{"compound": "Na interstitial in carbon-doped oxide (SiCOH) with CH3:Si = 2:3", "system": "charge 0, mean over cells", "method": "DD-PBE0 on r2SCAN geometries", "remark": "not checked against measurements; the glass is a bond-switching model; charge or spin leaves the guest in some cells", "diffusion barrier for 10 Å of travel starting at the global-minimum site [eV]": 0.44}
{"compound": "amorphous multicomponent oxide with In, Ga and Zn cations in a mole ratio of 4:1:1", "system": "In atom (bonded to 5 O at 2.04 to 2.36 Å), defect-free, quenched sample 3", "method": "r2SCAN with semicore states", "remark": "such values missed their lab check, which had only other elements; a learned potential made the glass", "¹¹⁵In nuclear quadrupole coupling constant (C_Q) [MHz]": -314}